First-principles data

Fe3Pt2Ni [P4/mmm], (110) surface, 5.6 Å film; DFT-r2SCAN; density of states N(E) averaged over approximately EF ± 0.2 eV 0.750 states/eV per atom; spin polarization ratio near the Fermi energy -67.32 %; largest local magnetic moment (spin contribution) 3.473 μB
ordered Cd₀.₅Hg₀.₅C₂N₂Se₂ [P1, triclinic], I_{Se} defect, sublattice concentration 1/8; DFT-r2SCAN; net magnetic moment of the simulation cell (spin only) 1 μB; largest local magnetic moment (spin contribution) 0.280 μB
MgAuF5 [P-1], In substituting for Mg, 1 in 4; DFT-HSE06; cell length a 3.895 angstrom; b-axis lattice constant 5.186 angstrom; lattice parameter c 5.521 angstrom; mean distance between the dopant and its 6 nearest neighbours 2.078 angstrom; change in cell volume per atom 3.579 %
CaAg2Zn2 [I4/mmm]; DFT-HSE06; density of states N(E) averaged over approximately EF ± 0.4 eV 0.365 states/eV per atom
Co₃Mo₂Ru₃ [Amm2, orthorhombic], Mo_{Co}⁰ defect (site 2 of 2), 32-atom cell, chemical potentials of the pure elements; SevenNet-0 (machine-learned potential); formation energy E_f 0.08 eV
ordered MoS₀.₅Te₁.₅ [P6̄m2, hexagonal], Sᵢ⁰ defect, calculated in a cell of 48 atoms; rVV10 (remark: doubtful); net magnetic moment of the simulation cell (spin only) 0.285 μB; largest local magnetic moment (spin contribution) 0.084 μB
Ta2PdAl3 [P63/mmc]; EAM (force field) (remark: doubtful: it relaxed to a cell whose proportions differ from the given one's by over 8%); single-crystal elastic constant C44 20.70 GPa; VRH Poisson's ratio 0.402; aggregate compressional wave velocity VP 4.370 km/s; transverse elastic wave velocity in the polycrystal 1.768 km/s; θD from elastic constants 232.2 K
SrWGaO5 [C2/c], (110) surface, 10.3 Å film; rMS-RPBEl; workfunction 2.25 eV
AgSbSn [F4̄3m, cubic]; DFT-r2SCAN; volume per atom 26.3 Å³ per atom
PbPd₂Sc [Fm3̄m, cubic], (110) surface plane, 9.3 Å thick layer; DFT-PBEsol; specific surface energy 1.08 J/m²
HfSe₃, V_{Hf}⁰ defect in a sheet, calculated in a cell of 32 atoms; DFT-r2SCAN (remark: doubtful); workfunction 5.61 eV
NTaW [P4/nmm, tetragonal], (100) surface plane, 9.2 Å thick layer; r²SCAN+SOC; workfunction 3.85 eV
HfCu2Si2 [I4/mmm]; DFT-PBEsol; compression modulus 161 GPa
LaRhSn [P-62m]; DFT-r2SCAN; volume per atom 23.0 Å³ per atom
AgAl₂V [P4/mmm, tetragonal]; DFT-r2SCAN; computed band gap 0.00 eV
GaMn₂Zn₅ [Pbam, orthorhombic], Hᵢ⁰ defect, calculated in a cell of 32 atoms; r²SCAN+rVV10; density of states N(E) averaged over approximately EF ± 0.4 eV 0.350 states/eV per atom; spin polarization ratio near the Fermi energy -30.34 %; net magnetic moment of the simulation cell (spin only) 24.49 μB; largest local magnetic moment (spin contribution) 3.487 μB
B₂Mo₃ [P4/mbm, tetragonal], Zr_{Mo} defect (12-fold site), sublattice concentration 1/18; DFT-r2SCAN; cell length a 6.044 angstrom; lattice parameter c 3.167 angstrom; mean distance between the dopant and its 12 nearest neighbours 2.673 angstrom; change in cell volume per atom 1.433 %
Yb2Au3Sn2 [C2/m], neutral Yb vacancy (next to 7 Au, 6 Sn and 1 Yb), 42-atom cell; DFT-r2SCAN (remark: doubtful: the average over energy may be far from the value at the Fermi level itself, and can even change the other way); density of states N(E) averaged over approximately EF ± 0.4 eV 3.718 states/eV per atom
AlN₃Ti₂V₂ [P6₃/mmc, hexagonal]; DFT-r2SCAN; density of states N(E) averaged over approximately EF ± 0.4 eV 0.531 states/eV per atom
ramsdellite O₂Ti, Cr_{Ti} defect, sublattice concentration 1/8; DFT-PBEsol; substitution energy 4.00 eV
C₅HfTa₅ [C2/m, monoclinic]; BEEF-vdW; density of states N(E) averaged over approximately EF ± 0.4 eV 0.332 states/eV per atom
La₂O₇Si₂ [P1, triclinic]; DFT-r2SCAN; cell length a 6.768 angstrom; b-axis lattice constant 6.951 angstrom; lattice parameter c 6.988 angstrom
AsRuS [P2₁, monoclinic]; DFT-HSE06; cell length a 5.879 angstrom; b-axis lattice constant 5.891 angstrom; lattice parameter c 5.959 angstrom; crystallographic density Dx 7.236 g cm⁻³; average nearest-neighbor distance 2.313 angstrom; angle β between the conventional lattice vectors a and c 112.3 ° [experimental value: AsRuS (ruarsite, P21/c): density = 7.08 g/cm³]
Si₄Ta₃Zr₂ [P2₁/c, monoclinic], (010) surface plane, 13.6 Å thick layer; vdW-DF3-opt1; workfunction 3.89 eV